Calculations on tetragonal ordered Sr1.75Ca0.25MnSbO6 [I-4] with DFT-HSE06 (remark: the magnetic order is undecided) yield a magnetic moment of 0.40 μB per atom. Calculations on triclinic HfZn15Sn16Sb16P16 [P1] with r²SCAN+rVV10 yield a magnetic moment of 0.00 μB per atom. Calculations on delta-TiH2 [Fm-3m] with DFT-r2SCAN (remark: the magnetic order is undecided) yield a magnetic moment of 0.07 μB per atom. Calculations on Sc16O15 [R-3m] with r²SCAN+rVV10 yield a magnetic moment of 0.00 μB per atom. Calculations on tetragonal Al2MoO6 [P4_2/mnm] with r²SCAN+rVV10 yield a magnetic moment of 0.00 μB per atom. With DFT-r2SCAN, we obtain for TbOs2Si2 [I4/mmm] (remark: 4f moments left out) a magnetic moment of 0.00 μB per atom. With DFT-r2SCAN, we obtain for tetragonal ThAsSe [P4/nmm] a magnetic moment of 0.00 μB per atom. With DFT-r2SCAN, we obtain for rhombohedral Nd3BiO6 [R-3] (remark: 4f moments left out) a magnetic moment of 0.00 μB per atom. With r²SCAN+rVV10, we obtain for orthorhombic CuZn3InS5 [C222_1] a magnetic moment of 0.00 μB per atom. With DFT-r2SCAN, we obtain for cubic TiCo2Be [Fm-3m] a magnetic moment of 0.00 μB per atom. With DFT-PBEsol, we obtain for rhombohedral Cu5Ge [R32] a magnetic moment of 0.00 μB per atom. Calculations on tetragonal KInTe2 [I4/mcm] with DFT-HSE06 yield a magnetic moment of 0.00 μB per atom. Calculations on α-germanium(II) sulfide with rev-vdW-DF2 yield a magnetic moment of 0.00 μB per atom. Calculations on trigonal YbZn2As2 [P-3m1] with DFT-r2SCAN yield a magnetic moment of 0.00 μB per atom. Calculations on Sr5Cu2O8 [I4/mmm] with r²SCAN+U yield a magnetic moment of 0.00 μB per atom. Calculations on monoclinic W23Rh48Ir [Pm] with DFT-r2SCAN yield a magnetic moment of 0.00 μB per atom. Calculations on orthorhombic RbSnO(AsO4) [Pna2_1] with DFT-r2SCAN yield a magnetic moment of 0.00 μB per atom. Calculations on monoclinic In15SbTe8Se16 [Cm] with HSEsol yield a magnetic moment of 0.00 μB per atom. With DFT-PBEsol, we obtain for orthorhombic Zr4GaC2 [Cmcm] a magnetic moment of 0.00 μB per atom. Calculations on Ba2CaMoO6 [Fm-3m] with r²SCAN+rVV10 yield a magnetic moment of 0.00 μB per atom. With DFT-r2SCAN, we obtain for rhombohedral Gd3Fe2Ni7 [R-3m] a magnetic moment of 1.24 μB per atom. Calculations on hexagonal ScHf [P-6m2] with DFT-PBEsol yield a magnetic moment of 0.00 μB per atom. Calculations on monoclinic ordered Ca3FeGa0.25Al0.75Zr2SiO12 [C2] with r²SCAN+U yield a magnetic moment of 0.00 μB per atom. Calculations on triclinic Ca16ZrGe15O48 [P-1] with r²SCANh yield a magnetic moment of 0.00 μB per atom.